the gas-phase reaction GaMe2(iPr) → GaHMe2 + propene was studied in r2SCAN-D4//PBE0-D3(BJ) (remark: the same calculation in ωB97M-V missed its lab check), where its enthalpy of activation, ΔH‡, at T = 298 K for one step equals 127.5 kJ/mol.
the unimolecular decomposition ReO(OH)⁻ → O + Re(OH)⁻ in vacuum was studied in ωB97M-V//ωB97X-D3(BJ) (remark: not checked against measurements), where its D(0 K) equals 7.52 eV.
polar orthorhombic (Pca21) ZrO2 with Ce on 3.12% of the cation sites (stress-free, one quasi-random Zr31CeO64 cell) was studied in r2SCAN meta-GGA, where its lattice constant a equals 5.295 Å, its b equals 5.086 Å and its lattice constant c equals 5.111 Å.
Within LAK on r2SCAN geometries, an H atom (neighbours Ga at 1.80 Å (which has 4 O), In at 1.96 Å (4 O); nearest O at 2.54 and 2.65 Å) at an O vacancy holding one H (charge +1; as H on metal; the missing O was bonded to 1 In, 1 Ga and 1 Zn; nearest metals Ga at 2.0 Å, In at 2.1 Å, Zn at 2.7 Å, In at 3.1 Å and Ga at 3.4 Å) in amorphous InGaZnO₄ cooled from the melt at 270 K/ps (remark: such values missed their lab check, which had only other elements; a learned potential made the glass) is found to have a NQCC C_Q for ²H of 0.060 MHz and an electric field gradient asymmetry parameter of 0.16.
Within r2SCAN meta-GGA, a Ga atom (neighbours O at 1.85, 1.88, 1.92, 1.98 and 2.04 Å; nearest metal Zn at 2.78 Å; 4.06 Å from the defect) at an O vacancy (charge +1; the missing O was bonded to 2 Ga and 1 Zn; nearest metals Ga at 1.7 Å, Ga at 1.8 Å, Zn at 2.6 Å, Zn at 3.2 Å and Ga at 3.3 Å) in amorphous In-Ga-Zn oxide (In:Ga:Zn = 1:3:6) (remark: not checked against measurements; a learned potential made the glass; this method's Ga and In couplings were 30 to 70% too small in two measured radicals; the isotropic part lacks core polarization; this form is never the stable one in HSE06) is found to have an isotropic component of the ⁶⁹Ga hyperfine coupling tensor of -18.2 MHz, a smallest-magnitude ⁶⁹Ga A-tensor principal value of -17.7 MHz, an intermediate-magnitude ⁶⁹Ga A-tensor principal component of -18.2 MHz and a largest-magnitude principal value of the ⁶⁹Ga hyperfine tensor of -18.6 MHz.
A Zn atom (bonded to 4 O; 3.93 Å from the defect) at an O vacancy holding two H (charge +2; as one H on metal and a hydroxyl; the missing O was bonded to 4 Zn; nearest metals Zn at 2.1 Å, Zn at 2.2 Å, Zn at 2.3 Å, Zn at 2.8 Å and Zn at 3.7 Å) in amorphous Ga-Zn-O with Ga:Zn = 1:5 was studied in LAK on r2SCAN geometries (remark: such values missed their lab check; a learned potential made the glass), where its C_Q (e²qQ/h) of ⁶⁷Zn equals 31.0 MHz.
the reaction CH2C(CH2)O* + O* → CH2C(CH)O* + OH* on Ru(10-15) was studied in harmonic transition-state theory on optB88-vdW//rev-vdW-DF2 (remark: the same calculation in rev-vdW-DF2 missed its lab check on barriers), where its log10 of the forward rate constant in site⁻¹ s⁻¹ at 200 °C and unit coverages equals -3.9, its log10 of the forward rate constant in site⁻¹ s⁻¹ at 300 °C and unit coverages equals -0.9, its log10 of the forward rate constant in site⁻¹ s⁻¹ at 400 °C and unit coverages equals 1.2 and its log10 kb (s⁻¹ per site, unit coverages) at 300 °C equals 1.3.
the gas-phase dissociative electron attachment e⁻ + WOBr3 → WOBr2⁻ + Br was studied in PBE0-D3(BJ)//ωB97X-D3(BJ) (remark: not checked against measurements), where its reaction threshold energy from thermochemistry at 0 K equals 1.33 eV.